Simulation summary

Task: estimate the PBEsol result for tetragonal In₄N₂PAs (#82) ((001) in-plane biaxial strain of -1.5%).
Answer: ΔE vs. the undeformed cell 2.856 meV/atom and average in-plane stress (tensile positive) -1.526 GPa

Task: estimate the optB88-vdW result for tetragonal RhPt₂Sn (#123) (uniaxial strain ∥ [110]: -1.2%).
Answer: calculated energy gap 0.00 eV

Task: estimate the WC result for tetragonal CaMgAg₄Se₈ (#82) (remark: doubtful: the average over energy may be far from the value at the Fermi level itself, and can even change the other way).
Answer: average DOS within approximately ±0.4 eV of the Fermi level 0.325 states/eV per atom

Task: estimate the HISS+SOC result for trigonal ZrPtSSe₃ (#156) ((0001) in-plane biaxial strain of +2.25%).
Answer: calculated smallest direct gap 1.322 eV

Q: What does SOGGA give for scheelite SrWO₄ (#88) (uniaxial strain ∥ [110]: +0.75%)?
A: The mean high-frequency relative permittivity is 3.568 and the directionally averaged long-wavelength refractive index is 1.889.
As measured, unstrained SrWO4 (scheelite, I41/a) has a refractive index of 1.8853 (single crystal, at 589.3 nm, along c, minimum deviation prism).

Q: What does HSE06 give for tetragonal K₂CaCdSb₂ (#115) (under uniaxial strain of +2.4% in the [100] direction, other dimensions fixed)?
A: The calculated energy gap is 1.19 eV.

Task: estimate the r2SCAN+rVV10 result for rhombohedral CdHg₃STe₃ (#160).
Answer: cell volume per atom 32.2 Å^3/atom

Task: estimate the r2SCAN result for NaSr2InI2Br4 (P1) (at 0.5 GPa).
Answer: a-axis lattice constant 7.685 Å, b lattice parameter 8.022 Å, length of lattice vector c 8.204 Å, crystal density 3.831 g/cm3, mean NN distance 3.048 Å and shortest Br nearest-neighbour distance 2.929 Å